Calculated properties

| crystal | space group | method | result |
|---|---|---|---|
| La3CoCu | P-1 | r2SCAN | magnetization M 0.00 Bohr magnetons per atom |
| Hf4CuGe4 | C2/m | r2SCAN | Ge 4p electron count per atom (filled states) 3.0; normalized first moment of the occupied Ge 4p projected density of states about E_F -3.87 eV |
| Rb4NaCe3S8 | R-3m | r²SCAN+rVV10 | avg. Bader charge (Rb) 0.80 e; avg. Bader charge (Na) 0.86 e; avg. Bader charge (Ce) 1.97 e; avg. Bader charge (S) -1.24 e |
| In4GeSe4 | Pa-3 | r²SCAN+rVV10 | hull distance 6 meV/atom; cohesive energy E_c 3.40 eV per atom; crystal density 5.68 g cm⁻³ |
| La2CoRuGe2 | P-4m2 | r2SCAN | V_zz at the Ge nucleus -1.45 ×10²¹ V/m²; η_Q(Ge) 0.94; magnitude of the Ge quadrupole coupling constant 6.86 MHz; frequency of the uppermost Ge NQR line 1.06 MHz |
| Ba3Pt8Ag | R3m | r2SCAN | calculated band gap with SOC 0.00 eV |
| Al5C3N | P6_3/mmc | r2SCAN | density of states effective mass for electrons 0.84 mₑ; effective conduction band density of states (300 K) 1.9e+19 cm⁻³; energy separation between the two lowest conduction bands 0.09 eV; hole effective mass m_h* 1.8 mₑ; valence band DOS mass 3.1 mₑ; valence-band effective DOS at 300 K 1.4e+20 cm⁻³ |
| YAuSi | P6_3/mmc | r2SCAN | ρλ product along the least favorable axis 21.6 ×10⁻¹⁶ Ω m² |